First-principles data

formula; space group; case; theory; remark; result
O8SiZr3; P2/m; at 10 GPa; PBEsol; -; hole mass (harmonic mean over directions) 2.243 m_e
indium niobate (InNbO4); Cmmm; +2% biaxial strain in the (001) plane, other dimensions held; LDA; -; "hole mass (harmonic mean over directions) 1.985 m_e; energy relative to the unstrained cell 12.23 meV/atom; mean in-plane stress, positive in tension 7.594 GPa"
BBaF10P; P-62m; -; PBEsol; doubtful; hole mass (harmonic mean over directions) 8.422 m_e
Mo3S6Se2W; Cm; -; PBE+D3(BJ); -; hole mass (harmonic mean over directions) 0.774 m_e
AgGaSSe; I2_12_12_1; -; PBEsol; -; hole mass (harmonic mean over directions) 0.215 m_e
lutetium tantalate (LuTaO4); P-4m2; -; MS2; -; hole mass (harmonic mean over directions) 1.460 m_e
Cu4S4Ti; I-42m; -3% biaxial strain in the (001) plane; PBEsol; doubtful; hole mass (harmonic mean over directions) 1.777 m_e
I6NaPb2Tl; P4/mmm; -; PBE; -; hole mass (harmonic mean over directions) 0.120 m_e